Crystal, Symmetry, System, Functional, Result, experimental value
MgCd5S6, C222, -, GLLB-SC, calculated minimum direct band gap 2.831 eV, -
orthorhombic GaVO4, "Cmcm, No. 63", "+1.5% uniaxial strain along [100], other dimensions held", DFT-HSE06, calculated minimum direct band gap 4.909 eV; strain energy 2.101 meV atom⁻¹; σ_uniaxial (tensile > 0) 4.124 GPa, -
LaF3, P63/mmc, -, DFT-HSE06, calculated minimum direct band gap 9.560 eV, LaF3 (P-3c1): band gap = 10.0 eV (approximate value)
trigonal CsHgScF6, "P312, No. 149", -, DFT-PBEsol, calculated minimum direct band gap 3.331 eV, -
chalcopyrite CdGeAs2, I-42d, -, mBJ, calculated minimum direct band gap 0.566 eV, band gap = 0.53 eV (0 K)
orthorhombic ordered Ba0.25Ca0.75S, "Cmmm, No. 65", on the lattice of SrCa3S4, BEEF-vdW, calculated minimum direct band gap 2.335 eV, -
monoclinic AuSb3O6, "P2/m, No. 10", at 5 GPa, DFT-HSE06, calculated minimum direct band gap 1.748 eV, -
tetragonal SiSeS, "P-4m2, No. 115", on the lattice of GeSeS, HSE06+D3(BJ), calculated minimum direct band gap 1.610 eV, -
tetragonal CaSbNO2, "I4/mcm, No. 140", -, sX-LDA, calculated minimum direct band gap 1.243 eV, -
rhombohedral Li2CaPbCl6, "R3, No. 146", -1.5% uniaxial strain along [0001], PBE0, calculated minimum direct band gap 5.887 eV, -
monoclinic ordered Zn0.6Cd0.2Hg0.2Se0.2Te0.8, "Pm, No. 6", -, DFT-HSE06, calculated minimum direct band gap 0.804 eV, -
PbS2O8, C2/m, -, TASK, calculated minimum direct band gap 1.746 eV, -
BaSrZrS4, I4mm, -, DFT-PBEsol, calculated minimum direct band gap 0.569 eV, -
rhombohedral Pb4Sn3Te7, "R3m, No. 160", -, DFT-HSE06, calculated minimum direct band gap 0.754 eV, -
tetragonal ordered HfSn0.5Ge0.5O4, "I-4m2, No. 119", -, vdW-DF2, calculated minimum direct band gap 3.290 eV, -
rhombohedral LaAlO3, "R-3c, No. 167", +3.6% shear strain between [1-100] and [11-20], DFT-PBEsol, calculated minimum direct band gap 3.629 eV, "unstrained LaAlO3 (perovskite, R-3c): band gap = 5.6 eV"
tetragonal BeS, "P4_2/mnm, No. 136", -, DFT-r2SCAN, calculated minimum direct band gap 4.390 eV, -
orthorhombic CsPbBr3, Pnma, -, B1WC, calculated minimum direct band gap 3.861 eV, -
triclinic C2H6N10O2, "P-1, No. 2", +2% biaxial strain in the (001) plane, optB86b-vdW, calculated minimum direct band gap 3.422 eV, -
monoclinic Ga6PAs5, "Cm, No. 8", -1% biaxial strain in the (010) plane, GLLB-SC, calculated minimum direct band gap 1.357 eV, -
triclinic ordered CsAl0.5Ga0.5C2O6, "P-1, No. 2", -, RS-DDH, calculated minimum direct band gap 7.992 eV; optical transition energy (median) 16.92 eV, -
monoclinic CdIn4Se7, "C2/c, No. 15", -, r²SCANh, calculated minimum direct band gap 1.153 eV, -
tetragonal ordered Hf0.75Zr0.25O2, "I-42m, No. 121", +2% biaxial strain in the (001) plane, DFT (LDA), calculated minimum direct band gap 4.003 eV, -
monoclinic C2N4O4Te3, "C2/c, No. 15", -1.2% uniaxial strain along [010], rVV10, calculated minimum direct band gap 0.426 eV, -